{"compound": "Ga₂AlPSb₂", "space_group": "P3m1, no. 156", "method": "r2SCAN", "lattice constant a [Å]": 4.192, "lattice constant c [Å]": 10.30, "density [g/cm³]": 4.670, "mean distance to the nearest neighbour [Å]": 2.510}
{"compound": "Ca₂ScWO₆", "space_group": "C2/m, no. 12", "method": "HSE06", "formation energy [eV per atom]": -2.90}
{"compound": "ZrNb₂C", "space_group": "Cmmm, no. 65", "method": "PBEsol", "remark": "without LO-TO splitting", "highest zone-center phonon frequency [cm⁻¹]": 703}
{"compound": "Y₄As₃Sb", "space_group": "Cmmm, no. 65", "method": "PET-OMat-S (machine-learned potential)", "volume [Å³ per atom]": 26.0}